DFT results

Na2MgHgF6 (space group R3)
functional: GW (G0W0@PBEsol)
calculated direct gap E_g,dir: 5.432 eV

C28H32ZnO9 (space group C2, No. 5), same cell size and shape as C28H32CdO9
functional: r²SCAN+D3(BJ)
calculated direct gap E_g,dir: 3.010 eV

Mo3Se4Te2 (space group P3m1, No. 156), external pressure of 4 GPa
functional: TASK
calculated direct gap E_g,dir: 0.908 eV

Ag3HfF7 (space group Cm)
functional: SCAN+rVV10
calculated direct gap E_g,dir: 1.800 eV

LiS (dilithium disulfide) (space group P63/mmc, No. 194), ε_biax = +1.5% in the (0001) plane
functional: HSE06 hybrid DFT
calculated direct gap E_g,dir: 2.415 eV
harmonic mean of the directional hole effective masses: 0.868 mₑ
strain energy: 2.134 meV atom⁻¹
half-trace of the in-plane stress tensor (compression negative): 1.477 GPa

B4P3As (space group I-42m), -1% uniaxial strain along [001]
functional: HSE06 hybrid DFT
calculated direct gap E_g,dir: 1.913 eV

BaCaMo2O8 (space group I-4, No. 82)
functional: r²SCAN50
calculated direct gap E_g,dir: 8.393 eV
median optical transition energy: 12.84 eV

Cd4OS3 (space group Pmn21, No. 31), ε_[100] = +3%, uniaxial
functional: DFT (PBEsol)
calculated direct gap E_g,dir: 0.633 eV

HfSi3O8 (space group P2/m, No. 10)
functional: DFT-LDA
calculated direct gap E_g,dir: 1.660 eV

Ba3SrGe2O6 (space group P-3m1), +2% biaxial strain in the (10-10) plane, other dimensions held
functional: B1WC
calculated direct gap E_g,dir: 3.119 eV

SrPbGe2O6 (space group Fm-3m, No. 225), ε_[111] = -1.5%, uniaxial
functional: SCAN0
calculated direct gap E_g,dir: 3.103 eV

NaBaHgBi (space group F-43m, No. 216), ε_biax = +1% in the (111) plane
functional: MS2
calculated direct gap E_g,dir: 0.700 eV

PbHfSiO5 (space group C2/c), -1.5% biaxial strain in the (100) plane
functional: HSE06 hybrid DFT
calculated direct gap E_g,dir: 4.857 eV
harmonic mean of the directional hole effective masses: 1.016 mₑ

SnGeBi4Se8, nanosheet, strained +1% along both in-plane axes
functional: HSEsol
remark: doubtful: the gap is so narrow that the bands may be crossed or inverted
calculated direct gap E_g,dir: 0.379 eV

C17H15NO4 (space group P1, No. 1), ε_biax = +2% in the (001) plane
functional: B3LYP
calculated direct gap E_g,dir: 3.704 eV

pyrite-type GeN2 (space group Pa-3, No. 205), ε_[111] = -1%, uniaxial
functional: r²SCANh
calculated direct gap E_g,dir: 4.449 eV
median optical transition energy: 9.954 eV

C4H6N2Te2Si (space group Pmmn, No. 59), external pressure of 1 GPa
functional: evGW@r²SCAN
calculated direct gap E_g,dir: 5.538 eV

Sb2Se2Te (space group R-3m, No. 166)
functional: HSE06+D3
calculated direct gap E_g,dir: 0.880 eV

Ti2PtNiSi2 (space group R3m, No. 160), +2.4% strain along [11-20], no Poisson relaxation
functional: HSE06 hybrid DFT
calculated direct gap E_g,dir: 1.739 eV
median optical transition energy: 3.429 eV

CsInS2 (space group R-3m, No. 166)
functional: WC
calculated direct gap E_g,dir: 1.909 eV

Ba2Sr4TiO8 (space group I4/mmm, No. 139)
functional: HLE16
calculated direct gap E_g,dir: 3.074 eV

Al4TeSe2S (space group P3m1, No. 156)
functional: rev-vdW-DF2
calculated direct gap E_g,dir: 1.194 eV

Cs2SiF6 (caesium hexafluorosilicate) (space group Fm-3m, No. 225)
functional: GW (G0W0@r²SCAN)
calculated direct gap E_g,dir: 11.18 eV

scheelite-type lutetium vanadate (space group I41/a, No. 88), ε_[100] = +0.8%, uniaxial
functional: HSE06 hybrid DFT
calculated direct gap E_g,dir: 4.104 eV
measured: unstrained LuVO4 (I41/amd): band gap 3.8 eV (single crystal)

MgCd2Hg2Se5 (space group I-4m2, No. 119)
functional: MS-PBEl
calculated direct gap E_g,dir: 0.355 eV

BaNiO3 (barium nickel trioxide) (space group P63mc, No. 186), ε_biax = +1.5% in the (0001) plane
functional: AM05
calculated direct gap E_g,dir: 1.184 eV

Mg3CdO4 (space group R-3m, No. 166)
functional: r2SCAN meta-GGA
calculated direct gap E_g,dir: 2.870 eV

Ge2SSe, nanosheet
functional: HSE06@PBE
calculated direct gap E_g,dir: 1.505 eV

Na2ZrSeO6 (space group R-3, No. 148), ε_biax = +2% in the (0001) plane
functional: HSE06 hybrid DFT
calculated direct gap E_g,dir: 3.627 eV
strain energy: 8.010 meV atom⁻¹
half-trace of the in-plane stress tensor (compression negative): 6.031 GPa

C3H3BrN2O3 (space group P21/m, No. 11)
functional: HSE06+D3
calculated direct gap E_g,dir: 4.313 eV

Mg6S2SeTe3 (space group P3m1, No. 156)
functional: mTASK
calculated direct gap E_g,dir: 4.373 eV

rocksalt tin monotelluride (space group Fm-3m, No. 225)
functional: HSE06 hybrid DFT
calculated direct gap E_g,dir: 0.226 eV
measured: band gap 0.18 eV (NaCl type, at L)